First-principles data

Within r2SCAN+rVV10, the (1 3 1) surface plane of Y6AsP2Te3 (C2/m) (outermost layer 3 Y, subsurface AsP2Te3) is found to have a specific surface energy of 0.78 J/m^2.